DFT results

Q: What does r2SCAN give for pyrite-type PtSb₂ (-0.75% (001) biaxial strain)?
A: The lowest zone-centre optic mode frequency (negative when imaginary) is 80.07 1/cm.

Task: estimate the optPBE-vdW result for rock-salt ZrN (Fm3̄m, #225) (+2.25% shear, axes [001] and [110]).
Answer: lowest zone-centre optic mode frequency (negative when imaginary) 472.5 1/cm